Computed values

compound, symmetry, theory, remark, E − E(P4/mmm) [meV atom⁻¹]
CoNi, No. 221, RPA@PBEsol, doubtful: it includes the strain energy of another functional's geometry, 126.0
RuCuZn2, No. 225, DFT-LDA, doubtful: it includes the strain energy of another functional's geometry, 73.97
TiAg, No. 221, RPA@PBEsol, doubtful: it includes the strain energy of another functional's geometry, 27.51
VCu3, Pmmn, rev-vdW-DF2, doubtful: it includes the strain energy of another functional's geometry, 92.56
Ti4PdCu, No. 65, AM05, doubtful: it includes the strain energy of another functional's geometry, 3.23
CaPbSn2O6, No. 25, WC, doubtful: it includes the strain energy of another functional's geometry, -23.46
Y2ZnIn, No. 38, HSE12, doubtful: it includes the strain energy of another functional's geometry, 50.62
LaYAl2, No. 225, HSE06 hybrid DFT, doubtful: it includes the strain energy of another functional's geometry, 9.08
FeAu, No. 166, EAM (force field), -, 37.35
Pd5Cu3, C2/m, MACE-MPA-0 (machine-learned potential), doubtful, 72.12
Pt2CuAl, No. 47, RPA@r2SCAN, -, 3.92
PoCl2, Fm-3m, RPA@r2SCAN, -, 174.4
CrCo, Pnma, MEAM (force field), -, -20.40
Ba2SnTiO6, No. 225, DFT-LDA, -, -9.45
TaCu5, No. 189, RPA@r2SCAN, -, 41.19
MgY2Ag, No. 38, AM05, doubtful: it includes the strain energy of another functional's geometry, 88.31